Calculated properties

When monoclinic CoGe is calculated with r²SCAN, the mean distance from Ge to its 6 nearest neighbours is 2.406 Å.